Calculations on Fe3In2 in R-3m, #166 with SCAN yield an electronic density of states near the Fermi level (within about 0.2 eV) of 0.820 states/eV per atom, a degree of spin polarisation around EF of -56.64 % and a maximum atom-resolved spin moment of 2.586 Bohr magnetons.
Calculations on MoS3SeTi in P3m1, #156 with PBE (remark: doubtful) yield an electronic density of states near the Fermi level (within about 0.2 eV) of 0.268 states/eV per atom.